{"compound": "rutile RuO₂", "system": "(100) face", "method": "r²SCAN", "surface energy per unit area [J m⁻²]": 1.73}